1. Zr2AlO in P63/mmc: HSE06 (remark: doubtful: it includes the strain energy of another functional's geometry) formation energy -1.48 eV per atom
2. SrZnInGe$_{2}$ in Imm2, #44: HSE06 formation energy -0.27 eV per atom